Calculated properties

According to HSE06 on r²SCAN geometries, a Zn atom (bonded to 4 O; 2.54 Å from the defect) at an O vacancy (charge +2; the missing O was bonded to 1 In and 3 Zn; nearest metals In at 2.3 Å, Zn at 2.4 Å, Zn at 2.5 Å, Zn at 2.7 Å and Zn at 3.3 Å) in amorphous In-Zn oxide (In:Zn = 1:2) (remark: such values missed their lab check; a learned potential made the glass) has a quadrupole coupling C_Q of ⁶⁷Zn of 32.3 MHz.
At the r²SCAN level, a Zn atom (bonded to 4 O; 3.57 Å from the defect) at interstitial H (charge -1; as a hydroxyl; nearest metals Zn at 2.2 Å, Zn at 2.4 Å, Zn at 2.4 Å, Ga at 2.6 Å and In at 2.9 Å) in non-crystalline In–Ga–Zn oxide with [In]:[Ga]:[Zn] = 1:1:4 (remark: such values missed their lab check; a learned potential made the glass; it may ionize in a larger cell; metals trap two of the electrons, and in HSE06 such forms are almost never as stable as charge +1) shows a quadrupole coupling C_Q of ⁶⁷Zn of 17.8 MHz and a field-gradient asymmetry η of 0.51.
At the HSE06 on r²SCAN geometries level, a Zn atom (bonded to 4 O at 1.90 to 2.00 Å) in amorphous InGaZnO4 of low density (5.53 g/cm³) (defect-free, quenched sample 7) (remark: such values missed their lab check; a learned potential made the glass) shows a quadrupole coupling C_Q of ⁶⁷Zn of 24.4 MHz.
According to r²SCAN with semicore states, a Zn atom (bonded to 4 O at 1.89 to 2.02 Å) in amorphous In-Ga-Zn oxide (In:Ga:Zn = 4:2:3) (defect-free, quenched sample 6) (remark: such values missed their lab check; a learned potential made the glass) has a quadrupole coupling C_Q of ⁶⁷Zn of -13.7 MHz.
According to HSE06 on r²SCAN geometries, a Zn atom (bonded to 4 O at 1.86 to 2.05 Å) in non-crystalline In-Zn oxide of metal composition In:Zn = 1:1 (no defects, quench #1) (remark: such values missed their lab check; a learned potential made the glass) has a quadrupole coupling C_Q of ⁶⁷Zn of -19.1 MHz.
At the LAK on r²SCAN geometries level, a Zn atom (neighbours O at 1.94, 1.96, 2.11 and 2.18 Å; H at 1.78 Å; nearest metal Ga at 3.00 Å; 1.77 Å from the defect) at an O vacancy holding one H (charge +1; as H on metal; the missing O was bonded to 2 In, 1 Ga and 1 Zn; nearest metals Zn at 1.8 Å, In at 2.0 Å, In at 2.1 Å, Ga at 2.8 Å and Ga at 3.5 Å) in non-crystalline In–Ga–Zn oxide with [In]:[Ga]:[Zn] = 3:1:2 (remark: such values missed their lab check; a learned potential made the glass) shows a quadrupole coupling C_Q of ⁶⁷Zn of -19.4 MHz and a field-gradient asymmetry η of 0.53.
According to r²SCAN, a Zn atom (bonded to 4 O at 1.90 to 2.05 Å) in non-crystalline In–Ga–Zn oxide with [In]:[Ga]:[Zn] = 2:1:1 (no defects, quench #2) (remark: such values missed their lab check; a learned potential made the glass; the sign means little, as η is near 1) has a quadrupole coupling C_Q of ⁶⁷Zn of 15.9 MHz and a field-gradient asymmetry η of 0.98.
According to r²SCAN, a Zn atom (bonded to 5 O at 1.96 to 2.17 Å) in non-crystalline In–Ga–Zn oxide with [In]:[Ga]:[Zn] = 5:1:6 (no defects, quench #3) (remark: such values missed their lab check; a learned potential made the glass; the sign means little, as η is near 1) has a quadrupole coupling C_Q of ⁶⁷Zn of -25.5 MHz and a field-gradient asymmetry η of 0.94.
At the HSE06 on r²SCAN geometries level, a Zn atom (bonded to 5 O; to 4 O without the defect; 3.15 Å from the defect) at an O vacancy holding two H (charge 0; as two H on metals; the missing O was bonded to 2 In and 2 Zn; nearest metals Zn at 2.1 Å, Zn at 2.2 Å, In at 2.2 Å, In at 2.5 Å and Zn at 3.5 Å) in non-crystalline In–Ga–Zn oxide with [In]:[Ga]:[Zn] = 1:1:2 (remark: such values missed their lab check; a learned potential made the glass) shows a quadrupole coupling C_Q of ⁶⁷Zn of 27.1 MHz.
At the HSE06 on r²SCAN geometries level, a Zn atom (bonded to 4 O; 3.87 Å from the defect) at interstitial H (charge -1; as H on metal; nearest metals Zn at 1.6 Å, Zn at 1.7 Å, Ga at 2.3 Å, Zn at 2.9 Å and Zn at 3.0 Å) in non-crystalline In–Ga–Zn oxide with [In]:[Ga]:[Zn] = 1:3:6 (remark: such values missed their lab check; a learned potential made the glass; usually not the lowest form at this charge) shows a quadrupole coupling C_Q of ⁶⁷Zn of 19.5 MHz.
At the r²SCAN level, a Zn atom (bonded to 5 O at 1.96 to 2.23 Å) in amorphous In-Ga-Zn oxide (In:Ga:Zn = 2:2:1) (defect-free, quenched sample 3) (remark: such values missed their lab check; a learned potential made the glass) shows a quadrupole coupling C_Q of ⁶⁷Zn of -13.6 MHz and a field-gradient asymmetry η of 0.84.
At the r²SCAN level, a Zn atom (bonded to 5 O; 2.55 Å from the defect) at interstitial H (charge +1; as a hydroxyl; nearest metals Ga at 2.4 Å, Zn at 2.5 Å, Zn at 2.5 Å, Ga at 2.7 Å and Ga at 2.8 Å) in non-crystalline Ga-Zn oxide of metal composition Ga:Zn = 2:1 (remark: such values missed their lab check; a learned potential made the glass) shows a quadrupole coupling C_Q of ⁶⁷Zn of -26.6 MHz and a field-gradient asymmetry η of 0.48.
At the r²SCAN level, a Zn atom (bonded to 4 O; 2.59 Å from the defect) (the higher in coupling of 2 such) at interstitial H (charge -1; as a hydroxyl; nearest metals Zn at 2.3 Å, Zn at 2.3 Å, In at 2.5 Å, Zn at 2.6 Å and Zn at 2.6 Å) in non-crystalline In-Zn oxide of metal composition In:Zn = 1:5 (remark: such values missed their lab check; a learned potential made the glass; it may ionize in a larger cell; metals trap two of the electrons, and in HSE06 such forms are almost never as stable as charge +1; includes a lasting rearrangement of the glass) shows a quadrupole coupling C_Q of ⁶⁷Zn of 29.5 MHz and a field-gradient asymmetry η of 0.57.
At the r²SCAN level, a Zn atom (bonded to 4 O; 3.07 Å from the defect) at an O vacancy (charge 0; the missing O was bonded to 2 In and 2 Zn; nearest metals In at 1.4 Å, Zn at 1.8 Å, Zn at 2.6 Å, In at 2.6 Å and Zn at 3.1 Å) in non-crystalline In–Ga–Zn oxide with [In]:[Ga]:[Zn] = 5:1:3 (remark: such values missed their lab check; a learned potential made the glass) shows a quadrupole coupling C_Q of ⁶⁷Zn of 16.7 MHz and a field-gradient asymmetry η of 0.59.
According to HSE06 on r²SCAN geometries, a Zn atom (bonded to 4 O; 3.49 Å from the defect) at an O vacancy holding one H (charge +1; as H on metal; the missing O was bonded to 1 In and 3 Zn; nearest metals Zn at 1.9 Å, In at 2.1 Å, Zn at 2.3 Å, Zn at 2.8 Å and Zn at 3.2 Å) in non-crystalline In-Zn oxide of metal composition In:Zn = 1:3 (remark: such values missed their lab check; a learned potential made the glass) has a quadrupole coupling C_Q of ⁶⁷Zn of 29.7 MHz.
At the r²SCAN with semicore states level, a Zn atom (bonded to 4 O at 1.88 to 2.13 Å) in non-crystalline Ga-Zn oxide of metal composition Ga:Zn = 1:1 (no defects, quench #1) (remark: such values missed their lab check; a learned potential made the glass) shows a quadrupole coupling C_Q of ⁶⁷Zn of 25.5 MHz.
At the LAK on r²SCAN geometries level, a Zn atom (with a share of the trapped electrons; neighbours O at 1.93, 1.94 and 2.15 Å; nearest metal In at 2.64 Å; 1.76 Å from the defect) at an O vacancy holding one H (charge -1; as H on metal; the missing O was bonded to 2 In, 1 Ga and 1 Zn; nearest metals Zn at 1.8 Å, In at 1.8 Å, Zn at 2.5 Å, In at 2.7 Å and In at 3.5 Å) in non-crystalline In–Ga–Zn oxide with [In]:[Ga]:[Zn] = 4:1:1 (remark: such values missed their lab check; a learned potential made the glass; it may ionize in a larger cell; metals trap two of the electrons, and in HSE06 such forms are almost never as stable as charge +1) shows a quadrupole coupling C_Q of ⁶⁷Zn of 24.5 MHz and a field-gradient asymmetry η of 0.33.
According to LAK on r²SCAN geometries, a Zn atom (neighbours O at 1.89, 1.95 and 1.99 Å; H at 1.66 Å; nearest metal Zn at 3.10 Å; 1.66 Å from the defect) at an O vacancy holding two H (charge 0; as two H on metals; the missing O was bonded to 4 Zn; nearest metals Zn at 1.7 Å, Zn at 1.8 Å, Zn at 2.8 Å, Zn at 2.9 Å and Zn at 3.7 Å) in non-crystalline Ga-Zn oxide of metal composition Ga:Zn = 1:5 (remark: such values missed their lab check; a learned potential made the glass) has a quadrupole coupling C_Q of ⁶⁷Zn of 15.4 MHz and a field-gradient asymmetry η of 0.82.
According to r²SCAN, a Zn atom (bonded to 4 O; 3.89 Å from the defect) at an O vacancy holding one H (charge -1; as H on metal; the missing O was bonded to 3 In and 1 Ga; nearest metals Ga at 1.6 Å, In at 2.2 Å, In at 2.4 Å, In at 2.5 Å and Ga at 3.4 Å) in non-crystalline In–Ga–Zn oxide with [In]:[Ga]:[Zn] = 2:1:2 (remark: such values missed their lab check; a learned potential made the glass; it may ionize in a larger cell; metals trap two of the electrons, and in HSE06 such forms are almost never as stable as charge +1; includes a lasting rearrangement of the glass) has a quadrupole coupling C_Q of ⁶⁷Zn of 26.3 MHz and a field-gradient asymmetry η of 0.52.